First-principles data

Compound  Symmetry  System  Method  Remark  Result
tetragonal Ti₃MoRu₄  P4/mmm  -  r2SCAN  -  density of states within about 0.2 eV of the Fermi level 0.508 states/eV per atom
ZrMn2  I4/mmm  on the lattice of VMn2  WC  -  density of states within about 0.2 eV of the Fermi level 1.119 states/eV per atom; mean Fermi velocity 2.907 10⁵ m/s
L11 PtCu  R-3m  -  N12-SX  -  density of states within about 0.2 eV of the Fermi level 0.266 states/eV per atom; mean Fermi velocity 11.53 10⁵ m/s
monoclinic LaZnAl  C2/m  -  vdW-DF2  -  density of states within about 0.2 eV of the Fermi level 0.738 states/eV per atom
tetragonal CaIr₂SiGe  I4mm  biaxially strained by -1% in the (100) plane  MS1  -  density of states within about 0.2 eV of the Fermi level 0.262 states/eV per atom; energy relative to the unstrained cell 2.958 meV/atom; mean in-plane stress, positive in tension -2.822 GPa
monoclinic Ba₂N₂Cl  C2/c  -  PBEsol  -  density of states within about 0.2 eV of the Fermi level 0.455 states/eV per atom
monoclinic Ti₂SiGe  P2/m  -  LDA+SOC  -  density of states within about 0.2 eV of the Fermi level 0.621 states/eV per atom
rhombohedral LuScSe₂  R3m  -  mBEEF  -  density of states within about 0.2 eV of the Fermi level 0.314 states/eV per atom; mean Fermi velocity 3.101 10⁵ m/s
rhombohedral Zr₄CN₃  R3̄m  under +3% shear between [0001] and [11̄00]  r2SCAN  -  density of states within about 0.2 eV of the Fermi level 0.292 states/eV per atom; energy relative to the unstrained cell 6.219 meV/atom; shear stress 5.396 GPa
tetragonal CaLiSb  I4/mmm  -  OFR2  -  density of states within about 0.2 eV of the Fermi level 0.225 states/eV per atom
CaY2Cu  P4/mmm  -  PBEsol+SOC  -  density of states within about 0.2 eV of the Fermi level 1.234 states/eV per atom; mean Fermi velocity 2.209 10⁵ m/s
trigonal TiZn₂  P3̄m1  -  LDA (VWN)  -  density of states within about 0.2 eV of the Fermi level 0.616 states/eV per atom
monoclinic Ca₂N₂F  C2/c  biaxially strained by -2% in the (001) plane  r2SCAN  -  density of states within about 0.2 eV of the Fermi level 0.270 states/eV per atom; energy relative to the unstrained cell 4.784 meV/atom; mean in-plane stress, positive in tension -2.623 GPa
rhombohedral AlB₃N₃P  R3m  -  HSE12s  -  density of states within about 0.2 eV of the Fermi level 0.041 states/eV per atom
tetragonal Li₅Cu  P4/mmm  -  optB88-vdW  doubtful: it relaxed to a cell whose proportions differ from the given one's by over 8%  density of states within about 0.2 eV of the Fermi level 0.421 states/eV per atom
hexagonal Zr₂CTe  P6₃/mmc  -  r2SCAN+SOC  -  density of states within about 0.2 eV of the Fermi level 0.240 states/eV per atom